Calculated properties

gas-phase protolysis Hf(N(CH3)2)3Cp + N2H4 → Hf(N(CH3)2)3(NH2NH) + CpH | transition-state theory with Eckart tunneling on PBE0-D3(BJ)//ωB97X-D3(BJ) (remark: the same calculation in ωB97M-V missed its lab check on rates) | log10 of the bimolecular rate constant in cm³/(molecule·s) at 100 °C (high-pressure limit): -25.0 | log10 of the bimolecular rate constant in cm³/(molecule·s) at 200 °C (high-pressure limit): -23.0 | log10 of the bimolecular rate constant in cm³/(molecule·s) at 300 °C (high-pressure limit): -21.6 | log10 of the bimolecular rate constant in cm³/(molecule·s) at 400 °C (high-pressure limit): -20.6
crystalline germanium (Fd-3m) with 6.8×10²⁰ cm⁻³ of cadmium impurities occupying 1.56% of the lattice sites, neutral dopants in a periodic supercell, undoped r2SCAN lattice parameters, without SOC, CBM taken at L | LAK on r2SCAN geometries (remark: not checked against measurements) | free holes per dopant: 2
amorphous La2Si2O7, one Ar atom, at one cell's lowest site, centred 2.63 Å from the nearest atom of the undisturbed glass, closest contact Ar to O 2.80 Å, at rest | r2SCAN+rVV10 (remark: a learned potential made the glass) | harmonic wavenumber ν̃ of the highest-frequency guest mode in a rigid glass matrix: 170 cm^-1 | 2nd highest harmonic vibrational wavenumber of the guest in the rigid glass: 130 cm^-1 | 3rd highest harmonic frequency of the guest (host atoms fixed): 90 cm^-1
gaseous SiCl3(NH3), name: amminetrichlorosilicon | G0W0@ωB97X-D3(BJ)//ωB97X-D3(BJ) (remark: not checked against measurements) | binding energy of occupied level 7 counted down from the HOMO, degenerate levels counted once: 12.2 eV | binding energy of occupied level 8 counted down from the HOMO, degenerate levels counted once: 12.3 eV | binding energy of occupied level 9 counted down from the HOMO, degenerate levels counted once: 13.2 eV | binding energy of occupied level 10 counted down from the HOMO, degenerate levels counted once: 13.6 eV | binding energy of occupied level 11 counted down from the HOMO, degenerate levels counted once: 14.0 eV | binding energy of occupied level 12 counted down from the HOMO, degenerate levels counted once: 14.1 eV
alpha-germanium, Sb at a substitutional site next to P at a substitutional site (SbGe–PGe), N↑ − N↓ equivalent to 0 μB at q = +2 and 1 μB at q = +1 | HISS + one-dimensional multiphonon theory with HSE06 coupling (remark: one charge is never the lowest (negative U); the pair isn't bound at some charges; such values missed their lab check badly, and real capture can be far faster) | σ_p (direct multiphonon, 300 K, q = +1): 1.8e-18 cm²
an intermediate of the gas-phase ligand exchange Mo((CH3)3CN)2(N(CH3)2)2 + AlH(CH3)2 → MoH((CH3)3CN)2(N(CH3)2) + Al(N(CH3)2)(CH3)2, singlet, with both the old and the new bonds | ωB97X-D3(BJ) | distance between the Al and N atoms that become bonded in the reaction: 1.92 Å | Mayer bond order of the Al–N bond formed in the reaction: 0.62
H2PO4⁻-mediated Si–N bond breaking in the Si(NH2)F2-N(SiH3)2 cluster model of silicon nitride in water, plus 3 explicit H2O, etchant conc. 1 M, proceeding associatively | LC-ωPBE-D3(BJ)/SMD//B3LYP-D4 (remark: this method missed its lab check; rough, as its top isn't a saddle; ωB97M-V's Si-N barriers are far below those from measured etch rates) | largest free energy barrier at 25 °C measured from the reactants or any preceding minimum: 31.7 kJ mol⁻¹ | decadic logarithm of the Eyring–Polanyi rate per bond in s⁻¹ at 25 °C with etchant at 1 mol dm⁻³: 7.2
hafnium oxide (Pca21, orthorhombic), O-site N next to Hf-site Al (NO–AlHf), charge +1, spin 1/2, on the O site with 3 Hf at a mean 2.10 Å, about C1 symmetry, nucleus: O with 3 Hf at 2.03 to 2.13 Å, 2.59 Å from the atom with the most spin | HSE06 (remark: the electron may be partly the host's own) | isotropic ¹⁷O HFCC: -9.83 MHz | anisotropic ¹⁷O hyperfine coupling constant b (A∥ = a + 2b): -5.26 MHz | electric quadrupole interaction constant eQV_zz/h of O-17: 1.79 MHz | asymmetry of the EFG tensor: 0.25 | Voronoi atomic spin population ρ: 0.030 electrons | net s-electron spin within the atom's projector augmented-wave sphere: 0.001 electrons
Ni vacancy diffusing along the (101) twin boundary of MnP-prototype NiSi | RPBE (remark: not checked against measurements) | migration barrier along [010]: 0.53 eV | migration barrier along [-101]: 0.95 eV | migration barrier along the easiest direction, referenced to bulk: -1.30 eV | migration barrier in the easiest direction minus the bulk's, plus the segregation energy: -1.39 eV
Ni(CH2CHCH2)2* scission to Ni(CH2CHCH2)(CH2CCH2)* + H* over Ni-terminated δ-phase Ni2Si (100) (lattice axes b < a < c) carrying 8.6 preadsorbed SiCl per nm², A = 1.05 nm² | r2SCAN+rVV10//rev-vdW-DF2 (remark: the same calculation in rev-vdW-DF2 missed its lab check on clean surfaces' barriers; the surface itself rearranges; the layer rearranges into a lower form than its reference; an adsorbed state may be short-lived; the layer has a lower arrangement that the search missed; the layer rearranges into a higher form than its reference, and a lower one may exist; the barrier may be too low, as DFT didn't follow the whole path) | reverse activation barrier from the separately adsorbed products: 3.64 eV
N_O with added H near the a-SiO2/a-InGaZnO4 interface, a-SiO2 side of interface 1, d = 1.3 Å | r2SCAN (remark: one site in one model; not checked against measurements) | binding energy relative to interstitial H 4.1 Å into amorphous SiO2, bound positive, Fermi level at the amorphous InGaZnO4 valence band edge: 1.19 eV | binding energy of H relative to interstitial H at 4.1 Å into the amorphous SiO2, positive for bound, E_F at the a-InGaZnO4 midgap: 1.94 eV | E_b(H) referenced to H interstitial 4.1 Å inside a-SiO2, bound > 0, E_F = E_C of a-InGaZnO4: 2.28 eV
initially bare Nb(110), after adsorbing 19.6 F per nm², 0.92 nm² cell | r2SCAN+rVV10 (remark: a rebuilt layer, which a real surface needn't reach) | mean Bader charge of added F bonded to 3 Nb: -0.74 e | mean bonded F-Nb interatomic distance, added F attached to 3 Nb: 2.212 Å
hafnon (hafnium silicate), Si-site Gd (GdSi) | DD-RSH-CAM | d_min(Gd–O), q = +3: 2.00 Å | Gd displacement from the ideal lattice site, charge state +3: 1.52 Å | d_min(Gd–O), q = +2: 2.05 Å | Gd displacement from the ideal lattice site, charge state +2: 1.37 Å | d_min(Gd–O), q = +1: 2.04 Å | Gd displacement from the ideal lattice site, charge state +1: 0.66 Å
wurtzite GaN (P63mc), Cd on Ga's site next to Mn on Ga's site, charge +1, spin 1, about Cs symmetry | DD-PBE0 on HSE06 geometries | total cadmium spin population: 0.01 electrons | total gallium spin population: 0.10 electrons | total manganese spin population: 2.06 electrons | total nitrogen spin population: -0.17 electrons
Ga2O3 with an amorphous structure, O atom (bonded to 3 Ga; 2.65 Å from the defect) at an O vacancy holding one H (charge +1; as H on metal; the missing O was bonded to 3 Ga; nearest metals Ga at 1.9 Å, Ga at 2.0 Å, Ga at 2.4 Å, Ga at 2.8 Å and Ga at 3.6 Å) | r2SCAN (remark: not checked against measurements; a learned potential made the glass; without the cell's charged background, about 0.2 eV higher per unit of positive charge; with the core hole its sign may differ) | O 1s XPS binding energy shift (initial-state approximation) referenced to the mean of all O sites in the defect-free film: 0.31 eV | O 1s binding energy shift without final-state effects, relative to the same atom in the absence of the defect: 0.32 eV
w-aluminum nitride, N monovacancy next to Al-site Ca (VN–CaAl), charge -2, atom: N with 3 Al at 1.82 to 1.84 Å and 1 Ca at 2.23 Å, 2.2 Å from the defect | HSE06 ΔSCF on r2SCAN geometries (remark: such values missed their lab check) | N 1s core-electron binding energy shift (ΔCEBE) relative to the pristine lattice: -1.94 eV
a-GaZnO (Ga:Zn = 5:1), Ga atom (bonded to 4 O; 3.71 Å from the defect) at an O vacancy (charge 0; the missing O was bonded to 3 Ga and 1 Zn; nearest metals Ga at 1.6 Å, Ga at 1.8 Å, Ga at 2.1 Å, Zn at 2.7 Å and Ga at 3.5 Å) | r2SCAN (remark: not checked against measurements; a learned potential made the glass; with the core hole its sign may differ) | Ga 1s XPS binding energy shift (initial-state approximation) referenced to the mean of all Ga sites in the defect-free film: -0.53 eV | Ga 1s binding energy shift without final-state effects, relative to the same atom in the absence of the defect: -0.11 eV
paratellurite (tellurium dioxide), Ag interstitial (Ag_i) | HSE06 | d_min(Ag–O), q = +3: 1.95 Å | d_min(Ag–O), q = +2: 2.05 Å | d_min(Ag–O), q = +1: 2.25 Å | d_min(Ag–O), q = -1: 2.20 Å
wurtzite zinc oxide (P63mc, hexagonal), O-site P (PO), charge -1, C3v symmetry, atom: the defect's P, with 4 Zn as neighbours | HSE06 at r2SCAN's lattice | Einstein wavenumber ν̃_E in the stiffest direction with the remaining atoms held fixed: 381 cm^-1
H/Mo(100) with 10.1 H atoms nm⁻² adsorbed on the originally clean surface, reaction H(g) → H(surface), cell area 0.79 nm² | RPBE//r2SCAN+rVV10 (remark: r2SCAN+rVV10 missed its lab check; r2SCAN+rVV10's magnetism here may be an artefact) | integral reaction energy at this coverage, averaged from zero coverage: -2.78 eV
amorphous mixed oxide of indium, gallium and zinc in the atomic proportions 3:1:1, In atom (bonded to 5 O at 2.08 to 2.22 Å), pristine, quenched model 5 | HSE06 on r2SCAN geometries (remark: such values missed their lab check, which had only other elements; a learned potential made the glass) | indium-115 quadrupolar coupling C_Q: 386 MHz
OH-terminated amorphous InGaZnO4 (6.9 OH nm⁻²), band of the bend of OH bonded to Ga (the higher in wavenumber of 2 such; one mode per cell) at the reacting site before the step O-H* + AlMe3 → O-AlMe2* + CH4, simulation cell of 1.2 nm² | r2SCAN+rVV10 (remark: such values missed their lab check in r2SCAN+rVV10; one small patch, and a learned potential made the glass) | ν̃_harm: 987 cm^-1 | harmonic freq. (deuterated, H → D): 732 cm^-1
In interstitial near the amorphous Al2O3/amorphous InGa3Zn2O8 interface, 2.8 Å into the amorphous InGa3Zn2O8 from interface 1, bonded to 6 O at charge +3, bonded to 1 Ga + 3 O at charge +1 | HSE06 (remark: one site in one model; includes a wider rearrangement of the stack; not converged with the cell's size; this method missed its lab check) | effective correlation energy U for defect charge q = +2: -0.45 eV
β-Si3N4(0001) covered with NH2 (6.0 nm⁻²) and NH (6.0 nm⁻²), band of the N-H stretch of hydrogen-bonded NH2 bonded to Si (the higher in wavenumber of 2 such; one mode per cell) at the reacting site after the step N-Hf(NH2)(NMe2)2* + NH3 → N-Hf(NH2)2(NMe2)* + HNMe2 (earlier: Hf(NMe2)4 binds at N-H and loses NMe2 as HNMe2, then NH3 replaces the grafted group's NMe2 with NH2, releasing HNMe2), simulation cell of 1.5 nm² | rev-vdW-DF2 (remark: not checked against measurements; the product may have lower forms) | integrated IR absorption intensity per cell, polarised along the surface normal: 14 km/mol